First-principles data

adsorbed BH3 on Rh(211) by rev-vdW-DF2 → closest B(ads)–Rh(surf) contact 2.10 Å, closest H(ads)–Rh(surf) contact 1.81 Å, longest B–H bond in the adsorbed species 1.32 Å